SevenNet-0 (machine-learned potential) predicts that zirconium titanium vanadium nitride (Zr2TiVN4) [#139] (remark: not the ground state) has a B_0 of 289 GPa.
PET-OMat-S (machine-learned potential) gives Fe3CoNi2 intermetallic [#47] a B_0 of 157 GPa.